First-principles data

[r²SCAN] InCrS3 (indium chromium sulfide), nanosheet: EA = 4.98 eV
[HSE06] CsGdTe4 (cesium gadolinium telluride) in No. 125, (100)-oriented surface, 6.8 Å film: EA = 3.60 eV